First-principles data

Q: What does ωB97M-V/SMD//B3LYP-D4 give for the second transition state in the aqueous cleavage of the Si-O bond of Si(OH)3-OSi(OH)3 (a cluster model of SiO2) by F⁻ (1 further explicit water, etchant at 1 mol/L, associative path; at this point: Si-O breaks)?
A: The Wiberg bond index of the Si–O bond to the leaving group is 0.21, the IAO-derived charge of the silicon center is 1.94 e and the IAO charge on the leaving O is -1.07 e.

Q: What does ωB97M-V//r²SCAN+rVV10 give for SiMe3(NEt2) adsorbed on Si(100)-(2×1), with one OH and one H on each dimer, and every OH on the same side of the row (not dissociated, surface concentration 0.85E14 cm-2) (remark: not checked against measurements)?
A: The adsorption energy, negative when adsorption is favourable is -0.86 eV.

Q: What does PBEsol on r²SCAN geometries give for a substitutional tantalum impurity at the titanium site in titanium trialuminide (I4/mmm) (remark: not checked against measurements)?
A: The heat of solution of tantalum (references: bulk Ta and bulk Ti) is 0.25 eV.

Task: estimate the LAK on r²SCAN geometries result for an O atom (bonded to 1 In and 2 Ga; 3.36 Å from the defect) (the lower in coupling of 2 such) at an O vacancy (charge 0; the missing O was bonded to 1 In and 2 Ga; nearest metals Ga at 1.6 Å, Ga at 1.7 Å, In at 2.2 Å, In at 3.3 Å and Ga at 3.5 Å) in amorphous oxide of In and Ga in the atomic ratio 1:2 (remark: such values missed their lab check; a learned potential made the glass).
Answer: electric quadrupole coupling constant C_Q of the O-17 nucleus -5.23 MHz